Computed values

r2SCAN predicts that rhombohedral MoO$_{6}$TaV$_{2}$ (space group R3) ((0001)-plane biaxial strain: -1.6%) (remark: doubtful) has a computed energy band gap of 0.0 eV.
LDA predicts that monoclinic Cu$_{7}$Rh$_{3}$ (space group Cm) has a mean density of states in a window of roughly ±0.2 eV centred on E$_{F}$ of 0.800 states/eV per atom.
MACE-MPA-0 (machine-learned potential) predicts that trigonal GaN$_{2}$Y (space group P$\bar{3}$m1) has a formation energy per atom of -0.7 eV atom⁻¹.
PBEsol predicts that Heusler Fe$_{2}$MnSi (remark: doubtful: the average over energy may be far from the value at the Fermi level itself, and can even change the other way) has a mean density of states in a window of roughly ±0.2 eV centred on E$_{F}$ of 1.002 states/eV per atom.